Computed values

ilmenite zinc metastannate by SevenNet-0 (machine-learned potential) → heat of formation -1.55 eV per atom
Ti8Ir3Ag in P4/mmm by HSE (remark: doubtful: it includes the strain energy of another functional's geometry) → heat of formation -0.65 eV per atom
Np-Al compound NpAl<sub>2</sub> in Fd-3m by DFT-LDA → heat of formation 0.10 eV per atom
SnCo<sub>2</sub>SeS<sub>2</sub> in C2/m by r²SCAN-L (remark: doubtful: it includes the strain energy of another functional's geometry) → heat of formation -0.37 eV per atom
MoWRu<sub>2</sub>Ni<sub>4</sub>Si<sub>10</sub> in C2 by HSE (remark: doubtful: it includes the strain energy of another functional's geometry) → heat of formation -0.29 eV per atom
Gd3Ni2Au in Pnma by PBE+U → heat of formation -0.50 eV per atom
yttrium copper silver selenide (Y<sub>2</sub>CuAgSe<sub>4</sub>) in Pm by r²SCAN → heat of formation -1.42 eV per atom
TaWCo4 in P-3m1 by HSE → heat of formation 0.48 eV per atom
SnAu2Cl8 in P-1 by r²SCAN+D3(BJ) → heat of formation -0.64 eV per atom
rhombohedral InLi2AsI6 in #148 by MACE-MPA-0 (machine-learned potential) → heat of formation -0.80 eV per atom
CaPuO4 in R-3m by r²SCAN → heat of formation -3.06 eV per atom
Ca2Pt2Ga in Immm by r²SCAN+SOC → heat of formation -1.00 eV per atom
Fe<sub>7</sub>InCN in P4/nmm by r²SCAN (remark: doubtful: it includes the strain energy of another functional's geometry) → heat of formation 0.13 eV per atom
Sn<sub>5</sub>Ge<sub>10</sub>Pb in P3m1 by vdW-DF-C09 (remark: doubtful: it includes the strain energy of another functional's geometry) → heat of formation 0.10 eV per atom
La-Ag-Al-Pb compound LaAg<sub>2</sub>AlPb in I4mm, I4mm-ordered, unlike-pair fraction 100% by GGA-PBEsol → heat of formation -0.33 eV per atom
Sc2Zr6AsP3 in Amm2 by PET-OMAD-S (machine-learned potential) → heat of formation -1.10 eV per atom
RuBC in P21/m by GGA-PBEsol → heat of formation 0.32 eV per atom
BaVO2H in P4/mmm by N12 (remark: doubtful: it includes the strain energy of another functional's geometry) → heat of formation -1.85 eV per atom
rubidium copper fluoride (RbCuF<sub>6</sub>) in R-3 by PET-MAD-S 1.6+D3(BJ) (machine-learned potential) → heat of formation -1.65 eV per atom
Co-Au-Sn compound Co<sub>4</sub>AuSn<sub>5</sub> in P4/mmm by MACE-MPA-0 (machine-learned potential) → heat of formation 0.12 eV per atom
Nb-Mo-Co compound Nb<sub>2</sub>MoCo in P4/mmm by DFT-LDA (remark: doubtful: it includes the strain energy of another functional's geometry) → heat of formation -0.05 eV per atom
TiZr<sub>3</sub>SSe<sub>7</sub> in P3m1 by HSE06+D3(BJ) (remark: doubtful: it includes the strain energy of another functional's geometry) → heat of formation -1.49 eV per atom
thallium silver cadmium sulfide (TlAgCdS<sub>2</sub>) in P2/c by MS2 (remark: doubtful: it includes the strain energy of another functional's geometry) → heat of formation -0.28 eV per atom
magnesium aluminum tin oxide (MgAl<sub>2</sub>SnO<sub>6</sub>) in R3 by SevenNet-l3i5 (machine-learned potential) → heat of formation -2.51 eV per atom
indium gallium selenide (In<sub>5</sub>Ga<sub>3</sub>Se<sub>8</sub>) in Pm by HSE (remark: doubtful: it includes the strain energy of another functional's geometry) → heat of formation -0.56 eV per atom
TaNb<sub>2</sub>CN<sub>2</sub> in P3m1 by GGA-PBEsol → heat of formation -1.03 eV per atom
LaNiAl in P-62m by vdW-DF2 → heat of formation -0.60 eV per atom
Ru-Co-Ni-Al compound Ru<sub>2</sub>CoNiAl<sub>4</sub> in P4mm by MACE-MPA-0 (machine-learned potential) → heat of formation -0.65 eV per atom
Ba2CaS3 in P-3m1 by SevenNet-0+D3(BJ) (machine-learned potential) → heat of formation -2.25 eV per atom
La-Fe-Sn compound La<sub>9</sub>Fe<sub>2</sub>Sn<sub>3</sub> in P-3m1 by r²SCAN → heat of formation -0.43 eV per atom
K<sub>2</sub>Na<sub>2</sub>PoS in P4/nmm by PET-MAD-S 1.6+D3(BJ) (machine-learned potential) → heat of formation -1.22 eV per atom
manganese iron sulfide (MnFeS<sub>2</sub>) in P-4m2 by rev-vdW-DF2 (remark: doubtful) → heat of formation -0.61 eV per atom